Computed values

Compound  Symmetry  System  Functional  Remark  Specific surface energy [J m⁻²]
CsAgSe  Cmcm  (110) facet  r2SCAN+rVV10  -  0.25
BaRh2Ge2  I4/mmm  (105) surface  DFT (PBEsol)  -  1.08
Bi2TiO5  Cmc21  (100) surface  DFT (r2SCAN)  -  0.75
HfSnGeO6  P42nm  (110) facet  DFT (r2SCAN)  -  1.17
Zr6ReOs2  I4/mcm  (110) facet  DFT (r2SCAN)  -  1.93
Ta2Ru4ZnSn  I41/amd  (103) facet  DFT (r2SCAN)  -  2.61
PdPb  P63/mmc  (21-30) facet  DFT (r2SCAN)  -  0.81
Zr8Re  C2/m  (20-3) facet  DFT (r2SCAN)  perhaps lowered by a distortion  1.64
CsRbCd2MnTe4  Ima2  (100) facet  r2SCAN+rVV10  may be polar  0.70
HgTaSe2  P-6m2  (0001) facet  r2SCAN+rVV10  perhaps lowered by a distortion  0.24
CaGa2O4  Pna21  (110) surface  DFT (r2SCAN)  -  0.95
Pd2AgZn  P4/mmm  (103) surface  DFT (r2SCAN)  -  1.40
BiSnTe4  P-3m1  (01-12) facet  DFT (r2SCAN)  -  0.30
LaRhPdSn2  P21/m  (11-2) facet  DFT (r2SCAN)  -  1.10
TlCuZrS3  Cmcm  (010) facet  DFT (r2SCAN)  -  0.19
Cu2Pa4O11  C2/c  (10-1) facet  r2SCAN+U  -  0.89